Q: What does DFT (r2SCAN) give for Dy3Co2Ge4 (C2/m)?
A: The bulk modulus B is 100 GPa.

Task: estimate the r²SCAN+rVV10 result for Ba2PdCu (R3m).
Answer: bulk modulus B 20 GPa

Q: What does DFT (r2SCAN) give for CaZr(AsO4)2 (I-4m2)?
A: The bulk modulus B is 148 GPa.

Task: estimate the DFT (r2SCAN) result for Sr2BiO4 (Pbam).
Answer: bulk modulus B 99 GPa

Task: estimate the DFT (r2SCAN) result for Tm2CdPb3 (Cmmm).
Answer: bulk modulus B 60 GPa

Q: What does DFT (r2SCAN) give for Ba7Ir6O19 (C2/m)?
A: The bulk modulus B is 113 GPa.

Task: estimate the DFT (r2SCAN) result for HgCd2O3 (C2/m).
Answer: bulk modulus B 73 GPa

Measurements on MgGeO3 (C2/c) find a bulk modulus of 127 GPa (high-clinoenstatite, powder, 298 K, Birch-Murnaghan fit with K' fixed at 4, high-pressure XRD).
Task: estimate the r²SCAN+U result for clinopyroxene MgGeO3.
Answer: bulk modulus B 128 GPa

Q: What does DFT (r2SCAN) give for CuIn2PSe2 (I-4m2)?
A: The bulk modulus B is 63 GPa.

Q: What does DFT (PBEsol) give for Li2PdIn (F-43m)?
A: The bulk modulus B is 68 GPa.

Q: What does r²SCAN+U give for Ba4MnTiO8 (Cmmm)?
A: The bulk modulus B is 112 GPa.

Task: estimate the DFT (r2SCAN) result for scheelite-type EuMoO4.
Answer: bulk modulus B 81 GPa

Task: estimate the DFT (r2SCAN) result for Mg4CdSe5 (I-4).
Answer: bulk modulus B 50 GPa

Task: estimate the DFT (r2SCAN) result for CaLaCrVO6 (Pc).
Answer: bulk modulus B 192 GPa

Task: estimate the DFT (r2SCAN) result for CaNiIn2 (Cmcm).
Answer: bulk modulus B 64 GPa

Q: What does DFT (r2SCAN) give for LiSc4Ge4 (Pnma)?
A: The bulk modulus B is 83 GPa.